DFT-PBEsol gives Si substituting for Ir in IrN2 (space group P21/c) (1 in 12) (remark: doubtful: the cell isn't fully relaxed) a substitution energy of -1.36 eV. DFT-PBEsol predicts that Sc substituting for Ir (13-fold site) in Ir3Si (space group I4/mcm) (1 in 24) has a substitution energy of -1.14 eV. DFT (r2SCAN) gives a nitrogen substitutional on oxygen (4-fold site) in BaTiAs2O8 (space group P-3) (sublattice concentration 1/24) a substitution energy of 5.35 eV. hybrid DFT (HSE06) gives a boron substitutional on copper in stannite-type Cu2CdSiTe4 (sublattice concentration 1/8) (remark: doubtful: it includes the strain energy of another functional's geometry) a substitution energy of 4.71 eV. PET-OMat-S (machine-learned potential) gives a manganese substitutional on nickel (site 3 of 3) in WNi7 (space group P-6m2) (sublattice concentration 1/21) a substitution energy of 0.13 eV. DFT (r2SCAN) predicts that a cobalt substitutional on iron (next to 8 Fe) in Fe3Ir (space group Fm-3m) (sublattice concentration 1/24) has a substitution energy of -0.30 eV. r2SCAN+rVV10 gives a silver substitutional on palladium in La2CoPdC (space group P4/mmm) (sublattice concentration 1/6) a substitution energy of 0.84 eV. hybrid DFT (HSE06) predicts that an arsenic substitutional on silicon (site 3 of 5) in Ti4Nb4Si5Ge3 (space group Pm) (sublattice concentration 1/10) (remark: doubtful: it includes the strain energy of another functional's geometry) has a substitution energy of 0.12 eV. SOGGA gives a palladium substitutional on nickel (site 1 of 4) in Ni9In2Sn (space group P4/mmm) (sublattice concentration 1/36) (remark: doubtful: it includes the strain energy of another functional's geometry) a substitution energy of -0.24 eV. DFT (r2SCAN) gives an yttrium substitutional on lanthanum in SrLaIr (space group P3m1) (sublattice concentration 1/9) a substitution energy of 0.27 eV. r2SCAN+SOC gives a zinc substitutional on indium in LaNiIn (space group P31m) (sublattice concentration 1/9) (remark: doubtful: it includes the strain energy of another functional's geometry) a substitution energy of 0.58 eV. SevenNet-0 (machine-learned potential) gives an arsenic substitutional on tellurium (next to 1 Ti and 2 Zr) in a sheet of Zr3TiTe8 (sublattice concentration 1/24) a substitution energy of 0.53 eV. DFT-PBEsol predicts that Al substituting for Zn in V2Ir3Zn (space group P4/mmm) (1 in 4) has a substitution energy of -1.22 eV. DFT (r2SCAN) gives a cesium substitutional on barium in Ba2Au4Sn3Sb (space group C222) (sublattice concentration 1/6) (remark: doubtful: it includes the strain energy of another functional's geometry) a substitution energy of 2.10 eV. DFT (r2SCAN) predicts that an aluminum substitutional on cadmium (next to 2 Se and 2 Te) in MgCd2SeTe2 (space group Imm2) (sublattice concentration 1/10) has a substitution energy of 1.03 eV. r2SCAN+rVV10 gives Pb substituting for Ge in Mg2GeO4 (space group Fd-3m) (1 in 8) a substitution energy of 3.27 eV.